Within r2SCAN, the F-N pair (F off-centre on a vacant Ru site and interstitial N) in Ru (P63/mmc) (96-site supercell, 2.42 Å apart, sharing no host neighbours, F beside 3 Ru, N beside 5 Ru) is found to have a shortest nitrogen-ruthenium distance of 1.98 Å.